PtAu₂ in I4/mmm, neutral Pt interstitial, 27-atom cell by HSE06 (remark: doubtful) → density of states within about 0.4 eV of the Fermi level 0.382 states/eV per atom
V₂CuAl in P4/mmm, neutral Cu antisite on the vanadium site, 32-atom cell by r2SCAN → density of states within about 0.4 eV of the Fermi level 0.729 states/eV per atom